[r2SCAN+rVV10] ordered Zn₀.₂₅Cd₀.₇₅O (P4̄3m), -0.5% (001) biaxial strain: volume = 14.8 Å³ per atom
[PBE] AuCs₂Cl₄ (I4/mmm): volume = 34.1 Å³ per atom